With HSEsol, we obtain for the (1 0 0) facet of InGaAsSb (space group Pmm2) (10.9 Å slab) an electron affinity of 3.97 eV.